Computed values

MgGa2GeN4 (space group I-42m, no. 121), positive charge carriers (holes)
functional: HSE06+SOC
Seebeck coefficient at 900 K and a carrier concentration of 1e+18 cm⁻³: 798 μV/K
Seebeck coefficient at 900 K and a carrier concentration of 1e+19 cm⁻³: 600 μV/K
Seebeck coefficient at 900 K and a carrier concentration of 1e+20 cm⁻³: 403 μV/K
Seebeck coefficient at 900 K and a carrier concentration of 1e+21 cm⁻³: 214 μV/K